Calculated properties

## SrSc2Te4 (P2/m, monoclinic)
hybrid DFT (HSE06) results
electron effective mass m*: 0.41 m_e

## NaCuGaBO4 (I-4, tetragonal)
hybrid DFT (HSE06) results
electron effective mass m*: 0.39 m_e

## Hf2ZrSeS5 (Cm, monoclinic)
DFT (r2SCAN) results
electron effective mass m*: 0.59 m_e

## Hg2Zn2STe3 (Pm, monoclinic)
hybrid DFT (HSE06) results
electron effective mass m*: 0.06 m_e

## ordered CuBr0.5I0.5 (P42cm, tetragonal)
rVV10 results
electron effective mass m*: 0.44 m_e

## CsPdO6Cl (P312, trigonal)
DFT (LDA) results
electron effective mass m*: 1.71 m_e

## In2AlGaTe4 (Cm, monoclinic)
DFT (r2SCAN) results
electron effective mass m*: 0.39 m_e

## SrCO3 (R3m, rhombohedral)
BEEF-vdW results
electron effective mass m*: 0.88 m_e